DFT results

La2Mn2O3Te2 (I4/mmm), -0.8% biaxial strain in the (100) plane / LDA+U / max. atomic spin moment m_s 4.445 μB
CuAl2AsS2 (I-4m2), on the lattice of CuAl2AsSe2 / r2SCAN / softest optical mode frequency at q = 0 (negative if unstable) 67.82 cm^-1